compound & symmetry & case & theory & remark & result \\
\hline
(100) orthorhombic zinc diphosphide surface & #33 & 9.2 Å film & HSE06 & - & electron affinity 3.28 eV \\
rhombohedral Pb$_{3}$Nb$_{2}$O$_{8}$ & #166 & - & MACE-MPA-0 (machine-learned potential) & - & volume 17.0 Å³/atom \\
tetragonal MoRu$_{2}$Ni & #123 & neutral vacant Ni site (VNi), 32-atom cell & r2SCAN & - & density of states within about 0.4 eV of the Fermi level 0.829 states/eV per atom \\
monoclinic Te$_{2}$PtS$_{6}$ & #12 & - & HSE06+D3 & - & calculated band gap 1.37 eV \\
Sc6SbSe5 & C2/m & - & r2SCAN & - & density of states within about 0.4 eV of the Fermi level 0.571 states/eV per atom \\
tetragonal Ca$_{6}$VO$_{8}$ & #139 & neutral Ca interstitial (Ca$_\text{i}$), 30-atom cell & PBEsol & doubtful: the average over energy may be far from the value at the Fermi level itself, and can even change the other way & density of states within about 0.4 eV of the Fermi level 0.192 states/eV per atom \\
monoclinic Hf$_{3}$ZrMo$_{4}$Si$_{4}$ & #6 & - & r2SCAN & - & mean distance from Hf to its 9 nearest neighbours 2.881 Å; mean distance from Zr to its 9 nearest neighbours 2.890 Å \\
orthorhombic Al$_{4}$As$_{3}$Sb & #24 & Sn-on-Sb substitution (SnSb), 1 in 4 & r2SCAN+D3(BJ) & doubtful & net spin moment of the cell 0.184 μB; largest spin moment on one atom 0.065 μB \\